Calculated properties

We ran DFT-PBEsol on Ir_Zr (q = 0) in Ir2TaZr (space group P4/mmm, tetragonal) (32-atom cell, chemical potentials of the pure elements) and found that its formation enthalpy is 0.14 eV.

We ran BEEF-vdW on a neutral Ga vacancy (10-fold site) in Mg3Ag2Ga4Al2 (space group P-3m1) (44-atom cell, from the pure elements) (remark: doubtful: it includes the strain energy of another functional's geometry) and found that its formation enthalpy is -0.23 eV.

We ran PET-OMat-S (machine-learned potential) on V_Co (q = 0) in Co3Ir3Ru (space group P6_3/m, hexagonal) (28-atom cell, chemical potentials of the pure elements) and found that its formation enthalpy is 1.73 eV.

We ran SOGGA on Fe_Pt (q = 0) in Pd2PtFe3 (space group Pmmm, orthorhombic) (36-atom cell, chemical potentials of the pure elements) (remark: doubtful: it includes the strain energy of another functional's geometry) and found that its formation enthalpy is 1.10 eV.

We ran DFT-HSE06 on Cu_i (q = 0) in SrSbAsO6 (space group P312, trigonal) (27-atom cell, chemical potentials of the pure elements) (remark: doubtful: it includes the strain energy of another functional's geometry) and found that its formation enthalpy is 3.44 eV.

We ran mBEEF on a neutral Co-on-Si antisite in Y3CoAl3Si2 (space group P31m) (27-atom cell, from the pure elements) (remark: doubtful: it includes the strain energy of another functional's geometry) and found that its formation enthalpy is 1.61 eV.

When a neutral Rh-on-Pd antisite in RhPdZnGa (space group P4mm) (32-atom cell, from the pure elements) is calculated with vdW-DF2 (remark: doubtful: it includes the strain energy of another functional's geometry), the formation enthalpy is -0.41 eV.

We ran r²SCAN+D3(BJ) on V_S (q = 0) (site 4 of 7) in Zn7CdS7Se (space group P3m1, trigonal) (48-atom cell, chemical potentials of the pure elements) and found that its formation enthalpy is 4.40 eV.

We ran r²SCAN+SOC on N_i (q = 0) in NbZrHf2N4 (space group I-4m2, tetragonal) (32-atom cell, chemical potentials of the pure elements) (remark: doubtful: it includes the strain energy of another functional's geometry) and found that its formation enthalpy is 2.96 eV.

When Cr_Mg (q = 0) in GaCr3Mg2S8 (space group R-3m, rhombohedral) (28-atom cell, chemical potentials of the pure elements) is calculated with DFT-HSE06 (remark: not the ground state; doubtful: it includes the strain energy of another functional's geometry), the formation enthalpy is 1.91 eV.

We ran r²SCAN+D3(BJ) on V_S (q = 0) (site 1 of 3) in ordered WS1.5Se0.5 (space group Imm2, orthorhombic) (24-atom cell, chemical potentials of the pure elements) and found that its formation enthalpy is 3.72 eV.

When V_Pm (q = 0) in A-type promethium oxide (30-atom host supercell, Pm-rich regime) is calculated with DFT-PBEsol, the formation enthalpy is 12.91 eV.

We ran optB88-vdW on V_Sb (q = 0) (site 3 of 3) in AlGa6Sb7 (space group R3, rhombohedral) (28-atom cell, chemical potentials of the pure elements) (remark: doubtful: it includes the strain energy of another functional's geometry) and found that its formation enthalpy is 2.46 eV.

When V_Sc (q = 0) (site 1 of 3) in AuSc5Mg4 (space group P4/mmm, tetragonal) (40-atom cell, chemical potentials of the pure elements) is calculated with DFT-HSE06 (remark: doubtful: it includes the strain energy of another functional's geometry), the formation enthalpy is 1.56 eV.

We ran DFT-r2SCAN on V_Ba (q = 0) in Pt2BaSb2 (space group C2/m, monoclinic) (40-atom cell, chemical potentials of the pure elements) and found that its formation enthalpy is 3.89 eV.

We ran DFT-r2SCAN on V_Hg (q = 0) (next to 3 S and 1 Se) in Hg3S2Se (space group Cm, monoclinic) (36-atom cell, chemical potentials of the pure elements) and found that its formation enthalpy is 2.41 eV.